Compound  Space group  System  Theory  Remark  ²⁷Al isotropic hyperfine coupling constant [MHz]  ²⁷Al dipolar hyperfine coupling b (A∥ = a_iso + 2b) [MHz]
wurtzite AlN  P63mc  Ca on Al's site next to Ca on Al's site, charge +1, spin 3/2, about C1 symmetry, nucleus: Al with 4 N at 1.86 to 1.89 Å, 1.86 Å from the atom with the most spin  HSE06  the ground state is unsure; the isotropic part lacks core polarization  -9.51  0.32